PBEsol run on MgCd4Te3S2 (Cm) finished: volume = 30 Å³/atom
HSE06 run on InLaYAl (F-43m, no. 216) finished: calculated band gap = 0.0 eV